First-principles data

Sn$_3$Zr$_5$ in P6$_3$/mcm, (11-22) facet
functional: r2SCAN+rVV10
work function: 3.9 eV

CdPb$_{23}$O$_{24}$ in Amm2
functional: HSE06+D3
calculated band gap with spin-orbit coupling: 1.78 eV
density: 9.56 g/cm³
energy above competing phases: 21 meV/atom